At the r²SCAN+D3(BJ) level, V3S2Se3Te in Cm, #8 shows a mean distance from V to its 6 nearest neighbours of 2.480 Å.

At the PBEsol level, niobium vanadium nitride (NbVN2) in Pmm2, #25 (1 + 1 superlattice) shows a mean distance from V to its 6 nearest neighbours of 2.106 Å.

According to r²SCAN+D3(BJ), VWMo2S6Se2 in P1, #1 has a mean distance from V to its 6 nearest neighbours of 2.390 Å.

According to r2SCAN, VMoP2 in Pmm2 (3 + 3 superlattice) has a mean distance from V to its 6 nearest neighbours of 2.398 Å.